DFT results

Task: estimate the LDA result for the neutral nitrogen self-interstitial in Hf$_3$Zr$_3$C$_2$N$_2$ [P1, #1] (30-atom cell, chemical potentials of the pure elements) (remark: doubtful).
Answer: formation energy -4.23 eV

Q: What does PET-MAD-S 1.6 (machine-learned potential) give for a neutral vacancy on the tantalum sublattice (3-fold site) in Ta$_8$C$_5$ [R$\bar{3}$m, #166] (in the tantalum-rich limit, using a cell of 26 atoms)?
A: The formation energy is 4.00 eV.

Q: What does GGA-PBE give for a neutral B interstitial in Li2PbIn [P4/mmm] (32-atom cell, from the pure elements) (remark: doubtful)?
A: The formation energy is 2.70 eV.

Task: estimate the GGA-PBE result for a neutral zinc-on-cadmium antisite defect in CdZn$_3$S$_3$Se [Cm, #8] ((001) biaxial strain ε = +1.6% (indexed on the ordered crystal's axes), 32 atoms per cell, elemental reference states).
Answer: formation energy -0.21 eV

Task: estimate the GGA-PBE result for a neutral vacancy on the cadmium sublattice (site 4 of 5) in Cd$_5$STe$_4$ [Cm, #8] (30-atom cell, chemical potentials of the pure elements).
Answer: formation energy 2.43 eV

Task: estimate the MACE-MPA-0 (machine-learned potential) result for a neutral In-on-Ga antisite (site 2 of 2) in InGa2AlO6 [Cm] (30-atom cell, from the pure elements).
Answer: formation energy 1.45 eV

Q: What does PW91 give for a neutral vacancy on the carbon sublattice (next to 3 Ge and 1 Si) in GeSiC$_2$ [P6$_3$mc, #186] (32-atom cell, chemical potentials of the pure elements) (remark: doubtful: it includes the strain energy of another functional's geometry)?
A: The formation energy is 2.21 eV.

Task: estimate the PET-MAD-S 1.6 (machine-learned potential) result for a neutral ruthenium-on-lutetium antisite defect in LuRu$_2$Si$_2$ [I4/mmm, #139] (25-atom cell, chemical potentials of the pure elements).
Answer: formation energy 3.91 eV